Calculated properties

Within PBE+U, Ag2CoSiO4 (Pc) is found to have a lattice parameter along the a axis of 5.566 Å, a lattice constant b of 5.561 Å, a lattice parameter c of 8.839 Å and a β angle of the conventional unit cell of 127.9 deg.
Within DFT (PBE), MoCoCu2 (Amm2) (+1% uniaxial strain along [100]) is found to have a lattice parameter along the a axis of 4.337 Å, a lattice constant b of 5.130 Å, a lattice parameter c of 9.119 Å, a crystal density of 9.232 g/cm^3, a mean nearest-neighbour distance of 2.535 Å and a minimum distance from Co to its nearest neighbors of 2.565 Å.
Within DFT (r2SCAN), ZrTi3Si4 (Pm) is found to have a lattice parameter along the a axis of 5.085 Å, a lattice constant b of 3.676 Å, a lattice parameter c of 6.651 Å, a crystal density of 4.638 g/cm^3, a mean nearest-neighbour distance of 2.507 Å and a β angle of the conventional unit cell of 90.64 deg.
Within DFT (PBE), Hf3Zr4N7 (C2/m) (+2% biaxial strain in the (100) plane) is found to have a lattice parameter along the a axis of 10.56 Å, a lattice constant b of 3.295 Å, a lattice parameter c of 9.889 Å, a crystal density of 9.686 g/cm^3, a mean nearest-neighbour distance of 2.282 Å and a minimum distance from N to its nearest neighbors of 2.260 Å.
Within DFT (PBEsol), ZnMgO<sub>2</sub> (#123) (uniaxial strain ε = -3% along [110]) is found to have a lattice parameter along the a axis of 2.975 Å, a lattice parameter c of 4.279 Å, a crystal density of 5.338 g/cm^3, a mean nearest-neighbour distance of 2.060 Å, a minimum distance from Zn to its nearest neighbors of 2.060 Å and a longest Zn bond length in the first coordination shell of 2.147 Å.
Within DFT (PBEsol), VSi<sub>5</sub>C<sub>6</sub> (#115) is found to have a lattice parameter along the a axis of 3.090 Å, a lattice parameter c of 13.19 Å, a crystal density of 3.472 g/cm^3, a mean nearest-neighbour distance of 1.889 Å, a minimum distance from V to its nearest neighbors of 1.932 Å and a longest V bond length in the first coordination shell of 1.932 Å.
Within DFT (PBEsol), Sn<sub>3</sub>Ge<sub>5</sub> (#8) is found to have a lattice parameter along the a axis of 15.72 Å, a lattice constant b of 4.229 Å, a lattice parameter c of 7.333 Å, a crystal density of 5.520 g/cm^3, a mean nearest-neighbour distance of 2.559 Å and a β angle of the conventional unit cell of 117.4 deg.
Within DFT (PBE), cubic HfO2 (Fm-3m) is found to have a lattice parameter along the a axis of 5.072 Å, a crystal density of 10.71 g/cm^3 and a mean nearest-neighbour distance of 2.196 Å. When it is measured, a = 5.12 Å (fluorite) and the density is 10.3 g/cm³ (fluorite, high-temperature phase).
Co<sub>4</sub>Nb<sub>3</sub>Ti (#123) (under biaxial strain of +2% in the (001) plane) was studied in DFT (PBE), where its lattice parameter along the a axis equals 6.241 Å, its lattice parameter c equals 2.964 Å, its crystal density equals 8.087 g/cm^3, its mean nearest-neighbour distance equals 2.622 Å, its minimum distance from Nb to its nearest neighbors equals 2.660 Å and its longest Nb bond length in the first coordination shell equals 3.121 Å.
BaFeMn2O6 (C2/m) was studied in PBE+U, where its lattice parameter along the a axis equals 21.34 Å, its lattice constant b equals 3.986 Å, its lattice parameter c equals 5.800 Å and its β angle of the conventional unit cell equals 99.00 deg.
FeSrNO<sub>2</sub> (#123) was studied in DFT (PBEsol), where its lattice parameter along the a axis equals 3.934 Å, its lattice parameter c equals 3.546 Å, its crystal density equals 5.732 g/cm^3, its mean nearest-neighbour distance equals 2.026 Å, its minimum distance from O to its nearest neighbors equals 1.967 Å and its longest O bond length in the first coordination shell equals 1.967 Å.
Within DFT-LDA, In<sub>2</sub>Sc<sub>3</sub>N<sub>5</sub> (#71) is found to have a lattice parameter along the a axis of 3.189 Å, a lattice constant b of 4.519 Å, a lattice parameter c of 15.84 Å, a crystal density of 6.321 g/cm^3, a mean nearest-neighbour distance of 2.219 Å and a minimum distance from N to its nearest neighbors of 2.173 Å.